triclinic Mo2WTa2Ti4 (P-1, no. 2) by r2SCAN → Mo 4d electron count per atom (filled states) 5.5, Mo 4d-band center vs. EF (occupied states) -1.87 eV
Hf3PdPt2Zn2Al (Amm2) by r2SCAN → Zn 3d electron count per atom (filled states) 9.9, Zn 3d-band center vs. EF (occupied states) -7.33 eV, Al 3p electron count per atom (filled states) 2.5, Al 3p-band center vs. EF (occupied states) -3.24 eV
orthorhombic ordered Na2AgAs0.5P0.5 (Amm2, no. 38) by r2SCAN → P 3p electron count per atom (filled states) 4.5, band center ε_3p − E_VBM of occupied P states -1.53 eV
cubic Gd3CCl3 (I4132, no. 214) by r2SCAN → Cl 3p electron count per atom (filled states) 5.3, Cl 3p-band center vs. EF (occupied states) -6.59 eV
groatite (NaCaMn2H2P3O12) by r2SCAN+U → O 2p electron count per atom (filled states) 5.1, band center ε_2p − E_VBM of occupied O states -4.18 eV
triclinic UTl2Te2O8 (P-1, no. 2) by r2SCAN → Tl 6s electron count per atom (filled states) 1.8, band center ε_6s − E_VBM of occupied Tl states -2.83 eV, Tl 6p electron count per atom (filled states) 0.6, band center ε_6p − E_VBM of occupied Tl states -2.55 eV, U 6d electron count per atom (filled states) 1.7, band center ε_6d − E_VBM of occupied U states -3.78 eV
LiAcW2O8 (P-1) by r2SCAN → O 2p electron count per atom (filled states) 4.8, band center ε_2p − E_VBM of occupied O states -1.95 eV
monoclinic BiInSr2As (P21/m, no. 11) by r2SCAN+rVV10 → In 5s electron count per atom (filled states) 1.3, In 5s-band center vs. EF (occupied states) -5.61 eV, In 5p electron count per atom (filled states) 2.1, Bi 6s electron count per atom (filled states) 1.8, Bi 6s-band center vs. EF (occupied states) -10.78 eV, Bi 6p electron count per atom (filled states) 3.9
tetragonal Zn4Au8Sr (I4/mmm, no. 139) by r2SCAN → Au 5d electron count per atom (filled states) 9.8, Au 5d-band center vs. EF (occupied states) -4.70 eV, Zn 3d electron count per atom (filled states) 10, Zn 3d-band center vs. EF (occupied states) -7.83 eV
cubic Ti4AlTe8 (F-43m, no. 216) by r2SCAN+rVV10 → Al 3p electron count per atom (filled states) 1.8, Ti 3d electron count per atom (filled states) 2.8, band center ε_3d − E_VBM of occupied Ti states -1.82 eV, Te 5s electron count per atom (filled states) 1.8, band center ε_5s − E_VBM of occupied Te states -11.15 eV, Te 5p electron count per atom (filled states) 4.5
tetragonal Ga5Ir4Ni (P4/mmm, no. 123) by r2SCAN → Ga 4p electron count per atom (filled states) 2.2, Ga 4p-band center vs. EF (occupied states) -5.44 eV
tetragonal Co8LaSi5 (I4/mcm, no. 140) by r2SCAN → La 5d electron count per atom (filled states) 2.5, La 5d-band center vs. EF (occupied states) -3.17 eV, La 4f electron count per atom (filled states) 0.2, La 4f-band center vs. EF (occupied states) -2.03 eV, Co 3d electron count per atom (filled states) 7.9, Co 3d-band center vs. EF (occupied states) -2.41 eV